Ta4Rh, (110) film, about 10 Å thick ({310} on the underlying cubic axes) / PBEsol / calculated energy band gap: 0.0 eV
CoPtCu2 [I4/mmm], (100) surface, 5.5 Å film / AM05 / calculated energy band gap: 0.0 eV
Cs2GeCl5Br [I4mm], (100)-oriented surface, d_slab = 11.0 Å / PBEsol / calculated energy band gap: 1.9 eV
potassium gold cobalt oxide K2AuCoO4 [Amm2] / HISS / calculated energy band gap: 4.4 eV